First-principles data

formula, symmetry, functional, remark, alloy formation enthalpy from the I222 parent compounds CaAg₂GeS₄ and CaAu₂GeS₄ [meV per atom]
monoclinic AuAgCaGeS₄, #5, SCAN+rVV10, doubtful: it includes the strain energy of another functional's geometry, 6.162
monoclinic Au₃AgCa₂Ge₂S₈, #3, DFT (PBEsol), doubtful: the cell and its end members may not have kept one structure, 6.161
Ca2Ag3AuGe2S8, P2, DFT (PBEsol), doubtful: the cell and its end members may not have kept one structure, 4.253